Computed values

crystal	space group	method	remark	formation energy [eV per atom]
AcGaF6	R-3m	PET-MAD-S 1.6 (machine-learned potential)	-	-3.8
Bi$_{2}$SrBa$_{3}$S	Immm	HSE06 hybrid DFT	-	-1.4
SnPb$_{4}$S$_{3}$Se$_{2}$	Imm2	DFT (PBEsol)	-	-0.5
MoZrGe	Pnma	SCAN+rVV10	doubtful: it includes the strain energy of another functional's geometry	-0.7